Simulation summary

rev-vdW-DF2 predicts that the CCN* → CN* + C* step on the tetragonal MoSi2(112) surface with Si termination (remark: this method missed its lab check) has an Ea from the adsorbed reactant of 1.85 eV.

ωB97X-D3(BJ) predicts that gaseous Hf(OH)⁺ (singlet, cation of: hydroxohafnium) has a harmonic vibrational wavenumber (mode 1 of 4, in increasing order) of 443 cm^-1, a harmonic vibrational wavenumber (mode 2 of 4, in increasing order) of 455 cm^-1, a harmonic vibrational wavenumber (mode 3 of 4, in increasing order) of 843 cm^-1 and a harmonic vibrational wavenumber (mode 4 of 4, in increasing order) of 3871 cm^-1.

HSE06 on r2SCAN geometries gives a Zn atom (neighbours O at 1.93, 1.95, 1.97 and 2.11 Å; nearest metal Ga at 2.87 Å; 2.52 Å from the defect) at interstitial H (charge +1; as a hydroxyl; nearest metals Zn at 2.5 Å, Zn at 2.5 Å, In at 2.6 Å, In at 2.8 Å and In at 3.1 Å) in amorphous InGaZnO4 (a-InGaZnO4) (remark: such values missed their lab check; a learned potential made the glass; includes a lasting rearrangement of the glass; the sign means little, as η is near 1) a nuclear quadrupole coupling constant C_Q of ⁶⁷Zn of 20.8 MHz and an asymmetry parameter of the nuclear quadrupole interaction of 0.90.

CCSD(T)//ωB97X-D3(BJ) gives the gas-phase dissociative ionization e⁻ + SiH2(NH2) → SiH(NH2) + H⁺ + 2 e⁻ (remark: not checked against measurements) a thermochemical threshold at 0 K of 15.75 eV.

r2SCAN+rVV10 gives C2H6 on Ru(0001) with every fcc hollow filled by H (molecular adsorption, coverage 0.99 nm⁻²) a deformation energy of the surface of 0.00 eV, an energy cost of distorting the adsorbate from its free geometry to its adsorbed geometry of 0.00 eV, an E_int between the deformed adsorbate and surface of -0.23 eV and a dispersion component of the adsorption energy from the nonlocal correlation functional of -0.18 eV.

r2SCAN-D4/SMD//B3LYP-D4 gives the reaction H2O2 + Y(OH)2(OYF(OH)(H2O))(H2O) → YF(OH)(OOH)(H2O) + Y(OH)3(H2O) in water (solutes in molecular (undissociated) form, 1 M in pure water, implicit solvation only) (remark: checked against only a few measurements) a G(products) − G(reactants) at 25 °C of 24.4 kJ/mol.

transition-state theory on rev-vdW-DF2//r2SCAN+rVV10 predicts that the reaction [C5H7O2]* + MoCl5 → Cl* + [C5H7O2]MoCl4* at a full inhibitor layer of acetylacetone (enol) (bound by Hacac → C5H7O2* + ½ H2; 3.3 per nm²) on clean Mo(110) surface (10 Pa gas pressure, 1.54 nm² cell) (remark: not checked against measurements; each molecule is taken to wait as the bound ion; from a constrained structure, not a true saddle; the adsorbed precursor is ionized, so this holds only at about one per cell; the product can fall back, so it assumes a further step that takes 1 s; with estimated vibrations) has a log10(net TOF / s⁻¹) at 250 °C, without competing reactions of -4.2, a log10(net TOF / s⁻¹) at 400 °C, without competing reactions of -6.1 and a log10(net TOF / s⁻¹) at 550 °C, without competing reactions of -7.6.

DFT (r2SCAN) predicts that a Ga atom (bonded to 4 O at 1.82 to 1.93 Å) in amorphous oxide with a metal composition of In:Ga:Zn = 2:1:2 (undefected host, quenched structure no. 2) (remark: such values missed their lab check; a learned potential made the glass) has a ⁷¹Ga quadrupolar coupling constant C_Q of 19.7 MHz and an asymmetry parameter of the nuclear quadrupole interaction of 0.73.